Computed values

Formula & Space group & System & Functional & Remark & Result \\
\hline
R8 Si & R-3 & +2% biaxial strain in the (0001) plane & spline MEAM (force field) & doubtful: this method may have relaxed the cell to another structure than the given one & softest optical mode frequency at q = 0 (negative if unstable) 169.0 cm-1 \\
GeSi4 & R3m & +1% uniaxial strain along [0001] & SevenNet-0 (machine-learned potential) & - & volume per atom 21.1 Å³ per atom \\
cubic NbZrF$_6$ & Fm$\bar{3}$m & - & GGA-PBE & - & isotropic Poisson ratio (VRH) 0.370 \\
tetragonal Hf$_4$Sr$_2$PbBaO$_{12}$ & I4/mmm & -0.5% (001) biaxial strain & r²SCAN & - & strain energy E$_s$ 0.842 meV atom⁻¹; average in-plane normal stress (+ tensile, − compressive) -2.110 GPa \\
hexagonal FeSe & P6$_3$/mmc & uniaxial [1$\bar{1}$00] strain of +1.5%, laterally clamped & GGA-PBEsol & - & ⟨d$_{NN}$⟩ 2.469 Å; minimum first-shell coordination distance d$_{min}$ of Fe 2.453 Å; first-shell Fe bond distance (max.) 2.502 Å \\
tetragonal AgAuY$_2$Sb$_4$ & P$\bar{4}$m2 & - & PET-OMat-S (machine-learned potential) & - & modulus of rigidity (Hill average) 30.50 GPa; Young's modulus (Voigt–Reuss–Hill average) 79.51 GPa; elastic constant C$_{11}$ 107.7 GPa; elastic constant C$_{12}$ 56.02 GPa; elastic constant C$_{13}$ 47.85 GPa; elastic constant C$_{33}$ 91.38 GPa \\
rhombohedral Al$_8$P$_3$As$_5$ & R3m & +2% (0001) biaxial strain & GGA-PBEsol & - & hole eff. mass (directional harmonic avg.) 0.268 m0; strain energy E$_s$ 8.805 meV atom⁻¹; average in-plane normal stress (+ tensile, − compressive) 3.169 GPa \\
rhombohedral SnCd$_5$ & R32 & - & GGA-PBEsol & - & E$_f$ 0.06 eV/atom \\
Ge2InSbTe5 & Cm & +3% biaxial strain in the (100) plane & SevenNet-0 (machine-learned potential) & - & volume per atom 34.1 Å³ per atom \\
Zr2WTiSi4 & Pm & - & SevenNet-l3i5 (machine-learned potential) & - & softest optical mode frequency at q = 0 (negative if unstable) 113.7 cm-1 \\
half-Heusler BiPtY & - & - & MACE-MPA-0 (machine-learned potential) & - & modulus of rigidity (Hill average) 34.70 GPa; Young's modulus (Voigt–Reuss–Hill average) 91.78 GPa; elastic constant C$_{11}$ 135.2 GPa; elastic constant C$_{12}$ 61.69 GPa; elastic constant C$_{44}$ 33.39 GPa; isotropic Poisson ratio (VRH) 0.323 \\
WC-type VN & - & - & RPBE & doubtful: it includes the strain energy of another functional's geometry & ΔE relative to P63/mmc -68.84 meV atom⁻¹ \\